First-principles data

Q: What does r²SCAN give for a Zr-on-vanadium substitution (Zr_V) in tetragonal scheelite bismuth vanadate [I4_1/a, no. 88] (1 in 4)?
A: The substitution energy E_sub is -0.52 eV.

Q: What does LDA give for a N-on-B substitution (N_B) in chromium tetraboride [Immm, no. 71] (1 in 24) (remark: doubtful: it includes the strain energy of another functional's geometry)?
A: The substitution energy E_sub is 1.71 eV.